Ni1 Pt1 Si2 in Pmc2₁, +2.4% (010) biaxial strain by CHGNet 0.3.0 (machine-learned potential) -> strain energy 5.733 meV/atom, mean biaxial stress (tension positive) 2.714 GPa
C2 Ta1 Ti1 in Pmmn, applied [001]–[100] shear of +4.5% by PET-MAD-S 1.6 (machine-learned potential) -> strain energy 15.62 meV/atom, shear stress 10.62 GPa
SbVC2, sheet, -1.2% biaxial strain in its plane by PBEsol -> strain energy 5.254 meV/atom, average in-plane stress (tensile positive) -2.913 N/m
Nb1 Se6 Te2 W3 in Pm, uniaxial strain ∥ [010]: +1.6%, transverse dimensions constant by optB88-vdW -> strain energy 2.734 meV/atom, axial stress under uniaxial loading (tensile positive) 2.296 GPa
Ge4 Ni1 Pd2 Pt1 in Pm, -1.5% (001) biaxial strain by PET-OMAD-S (machine-learned potential) -> strain energy 3.978 meV/atom, mean biaxial stress (tension positive) -2.830 GPa
InGa3O6 in Cm, +2.4% uniaxial strain along [001] by GFN1-xTB (tight binding) -> strain energy 3.386 meV/atom, axial stress under uniaxial loading (tensile positive) 3.793 GPa
cubic CdS in F4̄3m, applied [001]–[110] shear of +3% by Stillinger-Weber (force field) -> strain energy 3.266 meV/atom, shear stress 1.379 GPa
La1 O8 Sc1 Ta2 in Cm, -0.75% (001) biaxial strain by MACE-MPA-0+D3(BJ) (machine-learned potential) -> strain energy 1.139 meV/atom, mean biaxial stress (tension positive) -1.817 GPa
alpha-MgCl₂, +1% (0001) biaxial strain by PBEsol+D3(BJ) -> strain energy 0.757 meV/atom, mean biaxial stress (tension positive) 0.854 GPa
ordered InP₀.₄As₀.₆ in Imm2, +2% (010) biaxial strain by GFN1-xTB (tight binding) -> strain energy 5.927 meV/atom, mean biaxial stress (tension positive) 1.755 GPa
IrIn2 in Fddd, -0.8% biaxial strain in the (010) plane by SevenNet-0 (machine-learned potential) -> strain energy 0.416 meV/atom, mean biaxial stress (tension positive) -0.390 GPa
C2 Pb1 Si1 in R3m, -1% (0001) biaxial strain by CHGNet 0.3.0+D3(BJ) (machine-learned potential) -> strain energy 1.853 meV/atom, mean biaxial stress (tension positive) -2.226 GPa
ordered W₀.₅Mo₁.₅N in Imm2, under biaxial strain of +3% in the (001) plane, other dimensions fixed by PET-OMat-S (machine-learned potential) -> strain energy 46.16 meV/atom, mean biaxial stress (tension positive) 18.59 GPa
Fe2CoMn in R3m, -0.5% biaxial strain in the (0001) plane by MEAM (force field) -> strain energy 0.562 meV/atom, mean biaxial stress (tension positive) -1.544 GPa
ordered InP₀.₅As₀.₅ in Cm, under biaxial strain of +1.6% in the (001) plane, other dimensions fixed by GFN1-xTB (tight binding) -> strain energy 5.783 meV/atom, mean biaxial stress (tension positive) 2.046 GPa
Au4 Zr1 in Pnma, applied [100]–[010] shear of +1.12% by MACE-MPA-0 (machine-learned potential) -> strain energy 0.231 meV/atom, shear stress 0.360 GPa